Task: estimate the vdW-DF-cx result for ScAu2FeO4 [C2/m] ((001)-plane biaxial strain: -0.5%).
Answer: net spin moment 0.00 μ_B/atom

Task: estimate the PBEsol result for cobalt monosilicide (CoSi) [Pm-3m] (with the lattice vectors of OsSi).
Answer: net spin moment 0.39 μ_B/atom

Task: estimate the PBE result for Y5Fe4Si6 [Immm].
Answer: net spin moment 0.48 μ_B/atom

Q: What does LDA give for MnCoNi6 [Pmm2]?
A: The net spin moment is 1.02 μ_B/atom.